Calculations on fluorite-type In2Au with PBEsol+U (remark: doubtful) yield a DOS within ~0.4 eV of EF of 0.310 states/eV per atom.
Calculations on a neutral Pd vacancy (8-fold site) in Sc5RhPd4 (P4/mmm) (40-atom cell) with BEEF-vdW yield a DOS within ~0.4 eV of EF of 0.760 states/eV per atom.
With DFT (PBEsol), we obtain for the point defect Mg_{Ti} (site 1 of 2) in Ti2Si2MoC5 (P3m1) (1 of 8 replaced) a DOS within ~0.4 eV of EF of 0.267 states/eV per atom.
Calculations on VW3Se8 (Pmm2) with rev-vdW-DF2 yield a DOS within ~0.4 eV of EF of 0.349 states/eV per atom.
With DFT-LDA, we obtain for CrScO4 (I41/amd) a DOS within ~0.4 eV of EF of 0.417 states/eV per atom, a near-EF spin polarization of 80.87 % and a max. atomic spin moment ms of 0.806 Bohr magnetons.
Calculations on the point defect Pt_{Te}⁰ (site 1 of 2) in ordered PtSe1.2Te0.8 (P-1) (supercell size: 30 atoms) with MVS yield a DOS within ~0.4 eV of EF of 0.213 states/eV per atom.
Calculations on the point defect Vac_{Ti}⁰ (8-fold site) in Ga3Nb3Ti7Sb3 (P-62m) (supercell size: 32 atoms) with AM05 yield a DOS within ~0.4 eV of EF of 0.915 states/eV per atom.
Calculations on Nb5TaC3 (R3) with HSEsol (remark: doubtful: the average over energy may be far from the value at the Fermi level itself, and can even change the other way) yield a DOS within ~0.4 eV of EF of 0.264 states/eV per atom.
With r2SCAN meta-GGA, we obtain for Ni7Co2Sc3 (C2/m) (remark: doubtful: the cell isn't fully relaxed) a DOS within ~0.4 eV of EF of 0.814 states/eV per atom, a near-EF spin polarization of -41.27 % and a max. atomic spin moment ms of 1.743 Bohr magnetons.
Calculations on a neutral Bi vacancy in Ti2MoBi (P4/mmm) (32-atom cell) with optB86b-vdW yield a DOS within ~0.4 eV of EF of 0.756 states/eV per atom.
Calculations on Ti3WAl2C2 (P3m1) with HSE06 hybrid DFT yield a DOS within ~0.4 eV of EF of 0.275 states/eV per atom.
With HSE06 hybrid DFT, we obtain for Pt4Cr (I4/m) a DOS within ~0.4 eV of EF of 0.640 states/eV per atom, a near-EF spin polarization of 25.06 % and a max. atomic spin moment ms of 3.573 Bohr magnetons.